{"compound": "TiW3N4", "space_group": "Pm-3m, cubic", "method": "DFT-r2SCAN", "lattice mismatch strain on AlN(0001) (best symmetry-preserving match) [%]": 2.1, "minimum matching area on AlN(0001) within 2% lattice mismatch [Å²]": 226, "epitaxial strain on AlN(0001) (best simple symmetry-preserving lattice match) [%]": 2.1, "epitaxial strain on AlN(0001) (best simple match) [%]": 2.1}
{"compound": "Hf5Ga2C3", "space_group": "R-3m, rhombohedral", "method": "DFT-r2SCAN", "lattice mismatch strain on AlN(0001) (best symmetry-preserving match) [%]": 5.5, "minimum matching area on AlN(0001) within 2% lattice mismatch [Å²]": 109, "epitaxial strain on AlN(0001) (best simple symmetry-preserving lattice match) [%]": 5.5, "epitaxial strain on AlN(0001) (best simple match) [%]": 5.5}
{"compound": "Sc5Zr3N8", "space_group": "R-3m, rhombohedral", "method": "DFT-r2SCAN", "lattice mismatch strain on AlN(0001) (best symmetry-preserving match) [%]": 3.0, "minimum matching area on AlN(0001) within 2% lattice mismatch [Å²]": 109, "epitaxial strain on AlN(0001) (best simple symmetry-preserving lattice match) [%]": 3.0, "epitaxial strain on AlN(0001) (best simple match) [%]": 3.0}
{"compound": "Ti3N2", "space_group": "R-3c, rhombohedral", "method": "DFT-r2SCAN", "lattice mismatch strain on AlN(0001) (best symmetry-preserving match) [%]": 4.1, "minimum matching area on AlN(0001) within 2% lattice mismatch [Å²]": 150, "epitaxial strain on AlN(0001) (best simple symmetry-preserving lattice match) [%]": 4.1, "epitaxial strain on AlN(0001) (best simple match) [%]": 4.1}
{"compound": "rock-salt titanium nitride", "method": "DFT-r2SCAN", "lattice mismatch strain on AlN(0001) (best symmetry-preserving match) [%]": 3.8, "minimum matching area on AlN(0001) within 2% lattice mismatch [Å²]": 100, "epitaxial strain on AlN(0001) (best simple symmetry-preserving lattice match) [%]": 3.8, "epitaxial strain on AlN(0001) (best simple match) [%]": 3.8}